Calculations on Nb on Zr's site in ZrO2 (Pca21) with DFT-HSE06 yield a nearest-neighbour Nb–O distance, charge state -4 of 2.10 Å, a distance of the Nb atom from the lattice site, charge -4 of 0.62 Å, a nearest-neighbour Nb–O distance, charge state -5 of 2.10 Å and a distance of the Nb atom from the lattice site, charge -5 of 0.65 Å.